Simulation summary

Q: What does PBEsol give for a single Mo adatom on one layer of pseudomorphic Pd on Cu(100) (remark: not checked against measurements; the adatom is metastable, as it's lower once it enters or rearranges the surface; the adatom is partly embedded, or the surface buckles under it; probably depends on the cell's size; functionals disagree on its spin; the added element's arrangement is assumed)?
A: The minimum activation energy for surface diffusion by hopping is 0.499 eV and the exchange diffusion barrier with a surface atom is 0.498 eV.